Computed values

Cu2PdCoN in P4/mmm, #123, (001) plane strained biaxially by -4.5% by PBEsol (remark: doubtful) -> energy relative to the unstrained cell 52.77 meV/atom
laitakarite (Bi4Se3), under uniaxial strain of -4.5% in the [1-100] direction by HSE06+D3(BJ) -> energy relative to the unstrained cell 9.664 meV/atom, uniaxial stress, positive in tension -2.229 GPa